LDA predicts that the (11-20) facet of calcium nitride bromide (Ca₂NBr) (R-3m) (3.7 Å film) (remark: doubtful: it includes the strain energy of another functional's geometry) has a surface energy of 0.72 J/m2.
r²SCAN gives Ga_Ag in PtAg₃ (Pm-3m) (1 in 24) a mean distance from the doped site to its 12 nearest neighbours of 2.825 Å and a change in volume per atom of -0.425 %.
r²SCAN+D3(BJ)-ATM predicts that As_S (site 1 of 7) in ordered Mg₀.₂₅Zn₀.₇₅S₀.₈₇₅Se₀.₁₂₅ (Pm) (1 in 14) has a substitution energy of 2.81 eV.
MS-B86bl gives FeCo₂Pt (P4/mmm) a density of states within about 0.4 eV of the Fermi level of 0.777 states/eV per atom, a spin polarisation near the Fermi level of -51.25 % and a largest spin moment on one atom of 2.951 μB.
Measurements on bulk CuAlSe2 (chalcopyrite, I-42d) find a band gap of 2.7 eV (298 K). HSEsol gives the (11-20) facet of copper aluminum diselenide (CuAlSe₂) (R3m) (9.9 Å film) a calculated smallest direct gap of 1.511 eV.
r²SCAN predicts that Ta substituting for Y in 2H-YCuO2 (P63/mmc) (12.5% Ta) has a lattice constant a of 3.527 Å, a lattice constant c of 11.15 Å, a mean distance from the doped site to its 6 nearest neighbours of 2.080 Å and a change in volume per atom of -1.890 %.
PBEsol predicts that the (11-20) surface of NbW4Mo (P3m1) (4.5 Å film) has a density of states within about 0.2 eV of the Fermi level of 1.144 states/eV per atom.
HISS predicts that the (100) Ti₂IrSi₂ surface (P4/mbm) (6.1 Å film) has a calculated band gap of 0.00 eV.
PBEsol predicts that Cd3ZnS2Te2 (P3m1) has a bulk modulus of 51 GPa.
rev-vdW-DF2 gives the (0001) facet of tantalum (Ta) (P6₃/mmc) (13.7 Å film) a density of states within about 0.2 eV of the Fermi level of 1.057 states/eV per atom.
r²SCAN gives Ti_Sc in Y₂ScAlO₆ (R-3) (1 in 4) a net spin moment of the cell of 1 μB and a largest spin moment on one atom of 0.807 μB.
HSE06 predicts that VRu₄Ge₃ (I4/mmm) has a calculated band gap of 0.00 eV.
PET-OMat-S (machine-learned potential) gives Pd₃Se₂ (R32) an elastic constant C44 of 27.01 GPa, a Poisson's ratio (Hill average) of 0.364, a longitudinal speed of sound in a polycrystal of 3.928 km/s, a transverse speed of sound in a polycrystal of 1.818 km/s and an elastic Debye temperature of 227.1 K.
PET-OMAD-S (machine-learned potential) predicts that Lu substituting for La (15-fold site) in La3Cu (Pnma) (1 in 24) has a substitution energy of 0.24 eV.
r²SCAN predicts that S_N (site 4 of 4) in Zr₈N₇ (C2/m) (1 in 14) has a lattice constant a of 11.34 Å, a lattice constant b of 6.559 Å, a lattice constant c of 5.666 Å, a mean distance from the doped site to its 6 nearest neighbours of 2.446 Å and a change in volume per atom of 2.658 %.
PBEsol gives the (010) FeCo₅Al₆ surface (Cmmm) (18.0 Å film) a work function of 4.92 eV.